Computed values

tetragonal (P42/nmc) ZrO<sub>2</sub> doped with 6.25 at.% Ge (cation basis), clamped to the polar phase's (001) plane at -1% biaxial strain, in its own lowest orientation, one quasi-random Zr30Ge2O64 cell by r²SCAN+rVV10 → ⟨Z*⟩ of Ge 3.93 e, ⟨Z*⟩ of Zr 5.42 e, ⟨Z*⟩ of O -2.66 e